{"formula": "C3Si", "sg": "P-4m2", "case": "+1% (001) biaxial strain", "xc": "Tersoff (force field)", "energy relative to the unstrained structure [meV per atom]": 28.55, "average of the two in-plane principal stresses (tension taken as positive) [GPa]": 41.62}
{"formula": "ZrTaC2", "sg": "R-3m", "xc": "DFT-PBE", "DOS within ~0.2 eV of EF [states/eV per atom]": 0.290, "mean carrier speed at the Fermi energy [10⁵ m/s]": 7.126}
{"formula": "Ti2CO", "sg": "R-3m", "case": "(11-20) plane strained biaxially by +2%, remaining dimensions unchanged", "xc": "DFT-PBE", "calculated band gap [eV]": 0.00}
{"formula": "Fe3SnGe", "sg": "R3m", "xc": "optB86b-vdW", "net magnetization [μ_B/atom]": 1.16}
{"formula": "Ti2Nb2MoC5", "sg": "R-3m", "xc": "r2SCAN+rVV10", "calculated band gap [eV]": 0.00}
{"formula": "ZrNbMn", "sg": "Imma", "case": "[001] axis strained uniaxially by -0.8%", "xc": "DFT-PBE", "net magnetization [μ_B/atom]": 0.09}
{"formula": "MnZn3", "sg": "P4/mmm", "case": "+1.6% biaxial strain in the (001) plane", "xc": "PET-OMat-S (machine-learned potential)", "remark": "doubtful", "energy relative to the unstrained structure [meV per atom]": 3.229, "average of the two in-plane principal stresses (tension taken as positive) [GPa]": 2.201}
{"formula": "Ti2TaRu3", "sg": "Cmmm", "case": "+2.25% shear strain between [001] and [100]", "xc": "DFT-PBEsol", "energy relative to the unstrained structure [meV per atom]": 2.276, "shear stress component [GPa]": 2.211}
{"formula": "CoAlCu2", "sg": "P4mm", "xc": "EAM (force field)", "remark": "doubtful: it relaxed to a cell whose proportions differ from the given one's by over 8%; without LO-TO splitting", "maximum zone-center phonon frequency (no LO-TO splitting) [cm^-1]": 284}
{"formula": "SnGe4STe4", "sg": "R3m", "case": "+0.8% (0001) biaxial strain", "xc": "DFT (LDA)", "calculated lowest direct bandgap [eV]": 0.596}
{"formula": "Pb2CuTeO6", "sg": "I4/m", "xc": "DFT-HSE06", "highest spin moment of any atom [μB]": 0.763}
{"formula": "2H-tungsten diselenide", "xc": "GW (G0W0 from PBE)", "calculated lowest direct bandgap [eV]": 2.009, "experiment": "smallest direct gap 1.78 eV (2H, single crystal, 117 K, A exciton series limit, n = 2 to 5, thickness above 200 nm, exciton absorption series)"}
{"formula": "hexagonal InGaO3", "case": "+2% (0001) biaxial strain", "xc": "DFT-PBEsol", "remark": "without LO-TO splitting", "maximum zone-center phonon frequency (no LO-TO splitting) [cm^-1]": 654}
{"formula": "zinc blende titanium carbide", "xc": "DFT-HSE06", "calculated band gap [eV]": 1.10}
{"formula": "BAl2As2Sb", "sg": "Cm", "xc": "MACE-MPA-0+D3(BJ) (machine-learned potential)", "compression modulus [GPa]": 81}
{"formula": "ordered GeS0.5Se0.5", "sg": "R-3m", "xc": "DFT-PBE", "remark": "doubtful: it includes the strain energy of another functional's geometry", "E_f [eV/atom]": -0.20}